Experiment gives CsAu (Pm-3m) an optical gap of 2.6 eV (CsCl type, 298 K). We ran HSE06 on CsCl-type CsAu (Pm-3m) and found that its calculated band gap is 1.29 eV. When Cs2LiBiCl6 (P4/mmm, no. 123) is calculated with HSE06@PBE, the calculated band gap is 2.20 eV. When TiPtSi (F-43m, no. 216) (-1.6% biaxial strain in the (001) plane) is calculated with PBE0, the calculated band gap is 2.26 eV. As measured, unstrained CdSe (hexagonal, P63mc) has a band gap of 1.7 eV. We ran HSE06 on wurtzite CdSe (P6_3mc, no. 186) (+1.2% biaxial strain in the (0001) plane) and found that its calculated band gap is 1.14 eV.